Simulation summary

h-MgO in P63/mmc, (0001) surface, 8.5 Å film by MACE-MPA-0 (machine-learned potential) => surface energy 0.77 J/m2; vs observed: MgO (Fm-3m): mean surface energy = 1.2 J/m² (298 K)
NiCu in C2/m by DFT (r2SCAN) => calculated band gap 0.00 eV